Simulation summary

compound; case; method; remark; result
CdTe:Na (F-43m, N_Na = 9.0×10²⁰ cm⁻³, 6.25% of Cd sites); ordered neutral dopants, r2SCAN+rVV10 lattice parameters of the pristine host, spin-orbit coupling neglected; LAK on r2SCAN geometries; not checked against measurements; EV − EF (undoped host with the same number of holes in jellium) 0.195 eV
HfS2(P-3m1):N_S 1.04%, 3.1×10²⁰ cm⁻³; bulk layered material, ordered neutral dopants, lattice constants fixed at pristine r2SCAN+rVV10 values, SOC neglected; LAK on r2SCAN+rVV10 geometries; not checked against measurements; EV − EF (undoped host with the same number of holes in jellium) 0.063 eV
F-43m BP with [Be_B] = 2.7×10²¹ cm⁻³ (6.25% of B sites); neutral dopants on a regular lattice, r2SCAN cell of the dopant-free crystal, SOC off; TASK on r2SCAN geometries; not checked against measurements; "rigid-band EV − EF of the undoped host at the same hole density 0.623 eV; rigid-band DOS at EF of the host at the same p-type carrier concentration 7e+21 per eV per cm³"
2H-WSe2 (P63/mmc) with Zr on 4.17% of the W sites (6.7×10²⁰ cm⁻³); bulk layered crystal, periodic array of neutral dopants, at the undoped r2SCAN+rVV10 lattice, no spin-orbit coupling; r2SCAN on r2SCAN+rVV10 geometries; "not checked against measurements; the sampled k-points may miss some valleys"; EV − EF (undoped host with the same number of holes in jellium) 0.391 eV
2H-WS2 (space group P63/mmc) with Sb replacing 2.08% of the S atoms (7.7×10²⁰ cm⁻³); bulk layered material, ordered neutral dopants, lattice constants fixed at pristine r2SCAN+rVV10 values, SOC neglected; LAK on r2SCAN+rVV10 geometries; not checked against measurements; EV − EF (undoped host with the same number of holes in jellium) 0.437 eV
CdTe:P (F-43m, N_P = 2.3×10²⁰ cm⁻³, 1.56% of Te sites); ordered neutral dopants, r2SCAN+rVV10 lattice parameters of the pristine host, spin-orbit coupling neglected; TASK on r2SCAN geometries; not checked against measurements; "rigid-band EV − EF of the undoped host at the same hole density 0.081 eV; rigid-band DOS at EF of the host at the same p-type carrier concentration 4.3e+21 per eV per cm³"
GaAlAs2 (P-4m2) with a substitutional C concentration of 3.4×10²⁰/cm³ (1.56% of As lattice sites); ordered alloy, neutral dopants in a periodic supercell, undoped r2SCAN lattice parameters, without SOC; LAK on r2SCAN geometries; not checked against measurements; EV − EF (undoped host with the same number of holes in jellium) 0.120 eV
AlP (F-43m) with Cd on 3.12% of the Al sites (7.6×10²⁰ cm⁻³); periodic array of neutral dopants, at the undoped r2SCAN lattice, no spin-orbit coupling; HSE06 on r2SCAN geometries; not checked against measurements; EV − EF (undoped host with the same number of holes in jellium) 0.139 eV
CdTe:Cu (F-43m, N_Cu = 9.0×10²⁰ cm⁻³, 6.25% of Cd sites); ordered neutral dopants, r2SCAN+rVV10 lattice parameters of the pristine host, spin-orbit coupling neglected; HSE06 on r2SCAN geometries; not checked against measurements; EV − EF (undoped host with the same number of holes in jellium) 0.209 eV
crystalline germanium (Fd-3m) with 3.4×10²⁰ cm⁻³ of beryllium impurities occupying 0.781% of the lattice sites; periodic dopants in the neutral charge state, undoped r2SCAN lattice vectors, spin-orbit effects omitted, bottom of the conduction band taken at L; LAK on r2SCAN geometries; not checked against measurements; EV − EF (undoped host with the same number of holes in jellium) 0.321 eV
GaAlAs2 (P-4m2) with a substitutional Cd concentration of 6.8×10²⁰/cm³ (6.25% of Al lattice sites); ordered alloy, neutral dopants in a periodic supercell, undoped r2SCAN lattice parameters, without SOC; HSE06 on r2SCAN geometries; not checked against measurements; EV − EF (undoped host with the same number of holes in jellium) 0.200 eV
AlAs:C (F-43m, N_C = 6.8×10²⁰ cm⁻³, 3.12% of As sites); neutral dopants on a regular lattice, r2SCAN cell of the dopant-free crystal, SOC off; LAK on r2SCAN geometries; not checked against measurements; EV − EF (undoped host with the same number of holes in jellium) 0.146 eV
CdTe (F-43m) with Li on 3.12% of the Cd sites (4.5×10²⁰ cm⁻³); periodic array of neutral dopants, at the undoped r2SCAN+rVV10 lattice, no spin-orbit coupling; HSE06 on r2SCAN geometries; not checked against measurements; EV − EF (undoped host with the same number of holes in jellium) 0.133 eV